Calculated properties

crystal, case, theory, remark, A_iso(⁵⁷Fe) [MHz], iron-57 axial hyperfine constant (A∥ − A_iso)/2 [MHz]
rutile (titanium dioxide), "substitutional Fe on the Ti site, charge +2, spin 2, about Cs symmetry, nucleus: Fe with 6 O at 1.76 to 1.91 Å, part of the defect and with the most spin", PBEsol on HSE06 geometries, "transition-metal guests' couplings missed their lab check; the orbital term is left out, and may be large", -10.8, -0.62